harmonic transition-state theory on RPBE//rev-vdW-DF2 predicts that SiH₃OC(CH₃)(CHC(CH₃)(O))* → SiH₃* + acac* on Mo(111) (acac: acetylacetonate) (remark: a lower, chelated state may have been missed; it probably has a faster way to split; only an estimate, as no saddle converged) has a log10 k_fwd (s⁻¹) at 200 °C of 12.7, a log10 k_fwd (s⁻¹) at 300 °C of 12.7 and a log10 k_fwd (s⁻¹) at 400 °C of 12.7.